Computed values

A (001) surface slab of CdHfF$_6$ (cadmium hafnium fluoride) (about 8 Å thick, with Br for the outermost F) was studied in HSE06, where its theoretical E$_g$ (direct) equals 4.581 eV. A (110) slab of monoclinic La$_2$YCu$_3$O$_6$ (lanthanum yttrium copper oxide) (C2/m) (7.2 Å film) was studied in HSE06, where its theoretical E$_g$ (direct) equals 3.676 eV. orthorhombic BeZn$_2$Te$_3$ (beryllium zinc telluride) (Imm2) was studied in HSE12, where its theoretical E$_g$ (direct) equals 3.081 eV. Within HSE06, the (11-20) surface of Sc2Te3 (R-3) (10.6 Å film) is found to have a theoretical E$_g$ (direct) of 1.296 eV. the Fr2KAlCl6 (110) surface (Fm-3m) (d_slab = 15.0 Å) was studied in HSE06, where its theoretical E$_g$ (direct) equals 5.252 eV. Within N12-SX, a (11$\bar{2}$0) slab of trigonal InAl$_3$As$_4$ (indium aluminum arsenide) (P3m1) (4.1 Å film) is found to have a theoretical E$_g$ (direct) of 2.800 eV. monoclinic Sb$_6$S$_2$Te$_7$ (110) (C2/m) (8.2 Å film) was studied in HSE12, where its theoretical E$_g$ (direct) equals 1.265 eV. Within HSEsol, orthorhombic Pb$_5$S$_2$SeTe$_2$ (010) (Imm2) (6.2 Å film) is found to have a theoretical E$_g$ (direct) of 1.750 eV. A (11$\bar{2}$0) slab of rhombohedral LiN$_3$ (lithium nitride) (R$\bar{3}$m) (4.9 Å film) was studied in sX-LDA, where its theoretical E$_g$ (direct) equals 4.578 eV. monoclinic HgGeSe (010) (P2$_1$/m) (9.9 Å film) was studied in r2SCAN, where its theoretical E$_g$ (direct) equals 0.605 eV. Within HSE06, a sheet of GeTe (R-3m) (3 layers) is found to have a theoretical E$_g$ (direct) of 0.521 eV. Within HISS, a 2D sheet of monoclinic InGa$_5$Te$_4$S$_2$ (Cm) (3 layers) is found to have a theoretical E$_g$ (direct) of 2.021 eV and a m$_h$* (harmonic average over directions) of 2.803 mₑ. Within MS2, trigonal Te (0001) (P3$_1$21) (11.9 Å film) is found to have a theoretical E$_g$ (direct) of 0.534 eV. In the lab, bulk Te (P3121) shows a band gap of 0.33 eV. Within r2SCAN, BaSrBiAt (R3m) is found to have a theoretical E$_g$ (direct) of 1.317 eV. Within HSE06, orthorhombic K$_2$Ag$_2$GeSe$_4$ (Fddd) is found to have a theoretical E$_g$ (direct) of 2.198 eV. The (100) surface of GaAl2P2Sb (I-4m2) (8.0 Å film) was studied in HSE06, where its theoretical E$_g$ (direct) equals 1.568 eV.